At the SevenNet-0 (machine-learned potential) level, stannite Ag₂ZnSiS₄ (remark: without LO-TO splitting) shows a highest zone-center phonon frequency of 444 cm-1.

According to r2SCANh, orthorhombic Al₄PAs₂Sb in Amm2 has a calculated band gap of 1.58 eV.

At the DFT (LDA) level, cubic La₂RuAlO₆ in Fm-3m shows a density of states within about 0.2 eV of the Fermi level of 0.424 states/eV per atom, a spin polarisation near the Fermi level of -11.77 % and a largest spin moment on one atom of 0.200 μB.

At the DFT-PBEsol level, orthorhombic PdNiSi₂ in Pmn2₁ shows a volume of 13.3 Å³/atom.

According to LAK, rhombohedral nickelous oxide in R-3m has a net magnetic moment of 0.00 μB/atom.

At the DFT-PBE level, wüstite (iron monoxide) (-0.5% biaxial strain in the (001) plane) shows a net magnetic moment of 2.00 μB/atom.

At the DFT (r2SCAN) level, trigonal FeCoNi in P3m1 (on the lattice of FeCoPd) shows a density of states within about 0.2 eV of the Fermi level of 1.187 states/eV per atom, a mean Fermi velocity of 2.735 10⁵ m/s, a spin polarisation near the Fermi level of -76.73 % and a largest spin moment on one atom of 3.004 μB.

According to DFT-PBEsol, LiCoF4 in P21/c (+2% uniaxial strain along [100]) (remark: not the ground state) has a net magnetic moment of 0.67 μB/atom.

According to DFT (r2SCAN), cubic Pb₂YNbO₆ in Fm-3m (on the lattice of Ba2YNbO6) has a lowest optical phonon at the zone centre (negative if imaginary) of -182.1 cm⁻¹.

At the DFT-PBE level, a sheet of HfZrSn₄S₁₂ (+4% uniaxial strain along a shortest lattice vector) shows an electron affinity of 5.63 eV.

According to AM05+U, tetragonal KLaV₂O₆ in P4/mmm (remark: doubtful) has a spin polarisation near the Fermi level of 100 %.

According to hybrid DFT (HSE06), tetragonal CdZnTe₂ in P-4m2 has a calculated smallest direct gap of 1.974 eV.

At the DFT (r2SCAN) level, orthorhombic Pt₅NiGe₃Si in Amm2 shows a density of states within about 0.2 eV of the Fermi level of 0.392 states/eV per atom.

According to PBE0@PBE, WMoTe4 in P-6m2 (-3% biaxial strain in the (0001) plane) has a calculated band gap of 1.64 eV.

In the lab, GaN (wurtzite, P63mc) shows a density of 6.15 g/cm³ (300 K). At the DFT-PBE level, hexagonal gallium mononitride in P6₃/mmc (started as P63/mmc) shows a density of 5.939 g/cm³, a mean distance to the nearest neighbour of 1.919 Å, a lattice constant a of 3.323 Å, a lattice constant c of 4.895 Å and a shortest distance from Ga to another atom of 1.919 Å.

At the DFT-PBEsol level, tetragonal MgCdTe₂ in I-42d shows a static dielectric constant of 9.5.